First-principles data

orthorhombic Yb<sub>2</sub>Ni<sub>4</sub>AsP<sub>3</sub> [Amm2, #38] was studied in DFT (LDA) (remark: doubtful: it includes the strain energy of another functional's geometry), where its formation energy referenced to the I4/mmm phases of YbNi<sub>2</sub>P<sub>2</sub> and YbNi<sub>2</sub>As<sub>2</sub> equals 3.958 meV/atom.